Simulation summary

r2SCAN+rVV10 predicts that a single Cu adatom at an A-type step on Cu(111) with Si in every other edge site (remark: this method missed its lab check on metal adatoms; the added element's arrangement is assumed) has an adatom binding energy at the foot of the step, relative to the free atom (negative if bound) of -3.888 eV.